Computed values

triclinic ZnMgIn2Si2N6 (No. 1), (2,2) superlattice | HSE06@PBE | calculated band gap E_g 3.12 eV
niobium disulfide (NbS2), free-standing 2D crystal, two monolayers stacked with a 180° twist, sulfur over hollow sites | PBE+D3(BJ) | a-axis lattice constant 3.303 Å | average nearest-neighbor distance 2.465 Å | thickness between the outermost atoms 8.942 Å | spacing d between monolayer centers in the bilayer 5.802 Å
ZrTe2, sheet | optB88-vdW | electronic density of states near the Fermi level (within about 0.2 eV) 0.319 states/eV per atom
cubic SnFeTi (No. 216) | PBE | magnetization M 0.51 μ_B/atom
orthorhombic Hf2SnZrO8 (No. 65), (1,1) superlattice | PBE | conduction-band effective mass 0.60 m_e
orthorhombic Zr3HfC2N2 (No. 25), (2,2) superlattice | MACE-MPA-0 (machine-learned potential) | Voigt–Reuss–Hill shear modulus 172.6 GPa | Hill Young's modulus E_H 424.2 GPa | isotropic Poisson ratio (VRH) 0.229 | polycrystalline longitudinal elastic wave velocity v_l 7.668 km s⁻¹ | polycrystalline transverse sound velocity 4.548 km s⁻¹ | Θ_D (elastic) 645.5 K
orthorhombic SnHfGeSiO8 (No. 35), (1,1) superlattice | MACE-MPA-0 (machine-learned potential) | enthalpy of formation -2.43 eV atom⁻¹
trigonal WMoTi2C2 (No. 156), (2,2) superlattice | MACE-MPA-0 (machine-learned potential) | V/N 12.4 Å³/atom